Computed values

## Li2Cu6ZrTiTe8 [F-43m]
rSCAN results
remark: doubtful: it includes the strain energy of another functional's geometry
mixing energy relative to LiCu3TiTe4 and LiCu3ZrTe4 in the P-43m structure: 1.022 meV/atom

## cadmium metastannate [P21/m], Bi-for-Sn substitution, 1 in 6
r2SCAN0 results
computed E_LUMO − E_HOMO: 1.213 eV
total spin moment per cell: 1 Bohr magnetons
largest atomic spin magnetic moment: 0.182 Bohr magnetons